Simulation summary

[r2SCAN meta-GGA] Ru at the coherent interface of Ir(111) with Ru(0001), most stable site, one solute atom per 0.77 nm², matched at 1:1 surface cells, rotated by 0°, Ru strained by 0.5% and 0.5% (remark: an idealized interface, with no sites tried inside the Ru): nearest Ir neighbor distance of the Ru solute = 2.70 Å, atoms-in-molecules (AIM) charge of the Ru solute atom = 0.37 e, ruthenium solute atomic volume from Voronoi analysis = 14.1 Å^3